With GGA-PBEsol, we obtain for a Bi_Sn center (site 3 of 3) in Mg1 Pt2 Sn3 Sr2 (Cm, no. 8) (1 out of 12) a substitution energy of 0.5 eV.

Calculations on Hf substituting for Ca in SrCa2Pt9 (C2/m) (1 in 6) with GGA-PBEsol yield a substitution energy of 0.5 eV.

With PET-OMat-S (machine-learned potential), we obtain for an I_S center (site 2 of 2) in Pt2 S2 Te4 Zr1 (P3m1, no. 156) (1 out of 8) (remark: doubtful: it includes the strain energy of another functional's geometry) a substitution energy of 0.3 eV.

With GGA-PBEsol, we obtain for a Zn_Pt center in Ge1 Pt1 Sc1 (Pnma, no. 62) (1 out of 8) a substitution energy of 1.6 eV.

Calculations on a Na_Nb center in niobium monosulfide (NbS) (P3̄m1, no. 164) (1 out of 18) with r²SCAN+D3(BJ)-ATM+SOC (remark: doubtful: it includes the strain energy of another functional's geometry) yield a substitution energy of -0.5 eV.

Calculations on an Ag_Tl center in Li2 Tl1 (Cmcm, no. 63) (1 out of 12) with PET-OMAD-S (machine-learned potential) yield a substitution energy of 0.4 eV.

Calculations on a Ga_Nb center in 2H-niobium disulfide (P6₃/mmc, no. 194) (1 out of 8) with LDA (remark: doubtful: it includes the strain energy of another functional's geometry) yield a substitution energy of 4.2 eV.

Calculations on a Ca_Pd center (site 2 of 3) in palladium(II) selenide (PdSe) (P4₂/m, no. 84) (1 out of 16) with r²SCAN yield a substitution energy of -2.7 eV.

Calculations on a Pd_Fe center in diiron boride (Fe₂B) (I4/mcm, no. 140) (1 out of 16) with SOGGA (remark: doubtful: it includes the strain energy of another functional's geometry) yield a substitution energy of 1.1 eV.

With GGA-PBEsol, we obtain for a Bi_P center in Ag3 P1 Se4 (Pmn2₁, no. 31) (1 out of 4) a substitution energy of 0.6 eV.

With LDA, we obtain for a Si_Sb center (site 3 of 4) in Al4 As1 Ga1 Sb4 (R3m, no. 160) (1 out of 28) (remark: doubtful: it includes the strain energy of another functional's geometry) a substitution energy of 1.1 eV.

Calculations on a Se_Te center in Bi3 Pt2 Te1 (P3̄, no. 147) (1 out of 6) with BEEF-vdW yield a substitution energy of 0.1 eV.